Calculated properties

Ge(110), with one H on each top Ge atom, recoil ejection of GeH from the surface, kick along the outward normal to the group GeH as a whole, which has 3 Ge-Ge bonds to the surface and whose Ge lies 1.26 Å below the highest atom, 1.36 nm² cell at 0 K, one trajectory after a recoil of 8.827 eV by r2SCAN molecular dynamics -> kinetic energy of GeH along the surface normal at t = 10.6 fs 8.08 eV, kinetic energy of GeH along the surface normal at t = 22.31 fs 6.49 eV, kinetic energy of GeH along the surface normal at t = 35.15 fs 4.81 eV, kinetic energy of GeH along the surface normal at t = 50.46 fs 3.33 eV, kinetic energy of GeH along the surface normal at t = 70.26 fs 2.16 eV, kinetic energy of GeH along the surface normal at t = 92.3 fs 1.46 eV